| compound | symmetry | case | lab value | functional | result |
|---|---|---|---|---|---|
| Cs3CrMn2As3 | Cmme, #67 | - | - | DFT (r2SCAN) | crystal density 4.90 g/cm³; cohesive energy E_c 2.85 eV/atom; electronic DOS g(E_F) 0.106 per eV per atom |
| U3N5 | R-3m | - | - | DFT (r2SCAN) | volume per atom 13 Å³ per atom |
| NaAl(CO3)2 | R-3, #148 | compare: mixture | - | BEEF-vdW | E_f (BEEF-vdW) -1.928 eV/atom; σ(ΔE_f) over the BEEF-vdW ensemble 0.178 eV/atom; ensemble uncertainty of the reaction energy for formation from the competing phases 40 meV atom⁻¹; ensemble fraction with E < E(competing-phase mixture) 63 % |
| Pb2FeMoO6 | I4mm | - | - | r2SCAN+rVV10 | magnetic moment per atom 0.4 μ_B/atom |
| wolframite-type MnReO4 | P2/c, #13 | - | - | r2SCAN+rVV10 | volume per atom 11 Å³ per atom |
| LiSrAuC4 | P1, #1 | - | - | DFT (r2SCAN) | formation energy per atom 0.1 eV/atom |
| MgMn3Te4 | I-42m, #121 | - | - | r2SCAN+rVV10 | formation energy per atom -0.6 eV/atom |
| CsB2F7 | P1, #1 | - | - | DD-RSH-CAM with spin-orbit coupling | theoretical energy band gap 15.3 eV |
| Na3(OH)2Br | P2_1/m, #11 | - | - | DFT (PBE) | formation energy per atom -1.4 eV/atom |
| PtXeF6 | P-1 | - | - | r2SCAN+D4 | volume per atom 17 Å³ per atom |
| hexagonal gallium telluride | - | - | - | optB86b-vdW | magnetic moment per atom 0.0 μ_B/atom |
| LiCoCl4 | P2/c | - | - | r2SCAN+rVV10 | formation energy per atom -1.3 eV/atom |
| NaBaSb | P63/mmc | - | - | hybrid DFT (HSE06) | theoretical energy band gap 0.8 eV |
| Li2BeCl4 | Ama2, #40 | - | - | DFT (PBE) | magnetic moment per atom 0.0 μ_B/atom |
| Tl4CdF6 | R-3 | - | - | HSEsol | formation energy per atom -1.8 eV/atom |
| Fe(OH)2F | Cm, #8 | - | - | DFT (r2SCAN) | formation energy per atom -1.5 eV/atom |
| ScTiNi2C4 | P4mm, #99 | - | - | DFT (r2SCAN) | formation energy per atom -0.3 eV/atom |
| Zr3Nb7C3 | P4/mmm, #123 | - | - | DFT (r2SCAN) | formation energy per atom -0.4 eV/atom |
| CeIrGe2 | Cmcm, #63 | - | - | DFT (r2SCAN) | volume per atom 20 Å³ per atom |
| RbSbSe3 | C2/m | - | - | hybrid DFT (HSE06) | theoretical energy band gap 1.9 eV |
| CaMn2F6 | P-3m1, #164 | - | - | r2SCAN+U | formation energy per atom -3.4 eV/atom |
| CrSi2B2 | Pnnm, #58 | - | - | DFT (PBE) | rigidity modulus 111 GPa; Young's modulus (Y) 277 GPa |
| Rb2CoVCl6 | Pnnm | - | - | DFT (r2SCAN) | crystal density 3.25 g/cm³; E_hull (compound itself excluded from the hull) -27 meV atom⁻¹; cohesive energy E_c 3.66 eV/atom |
| Cs3RuO4 | Imm2, #44 | - | - | r2SCAN+rVV10 | formation energy per atom -1.4 eV/atom |
| Ga(OH)F2 | C2, #5 | - | - | r2SCAN+rVV10 | crystal density 4.39 g/cm³; E_hull (compound itself excluded from the hull) 24 meV atom⁻¹; cohesive energy E_c 4.26 eV/atom |
| PaP2 (protactinium diphosphide) | C2/m, #12 | - | - | DFT (r2SCAN) | volume per atom 21 Å³ per atom |
| MnZn | Fd-3m, #227 | - | Mn0.50Zn0.50 (alloy, β1, CsCl type, Pm-3m): ordered moment = 3.4 μB (for Mn, canted, total Mn moment, neutron diffraction) | DFT (r2SCAN) | site magnetic moment (max.) 3.69 μ_B; μ_0M_s 0.00 T; absolute DOS spin polarization at E_F 0.0 %; energy advantage of parallel spin alignment over the best alternative arrangement -381 meV per magnetic atom |
| LaCu5Ga3 | Cmcm | - | - | DFT (r2SCAN) | magnetic moment per atom 0.0 μ_B/atom |
| V-phase Sc2AlSi2 | - | compare: elements | - | DFT-LDA | theoretical Kohn–Sham gap in the local-density approximation (LDA) 0.00 eV |
| Mn3Bi2 | Ibam, #72 | - | - | PBE with spin-orbit coupling in second variation | μ_orb(PBE) of the highest-moment atom 0.090 μ_B |
| SbB3O6 | C2, #5 | - | - | r2SCAN+rVV10 | rigidity modulus 44 GPa; Young's modulus (Y) 108 GPa |
| MnTaO3F3 | R3, #146 | - | - | r2SCAN+U | volume per atom 12 Å³ per atom |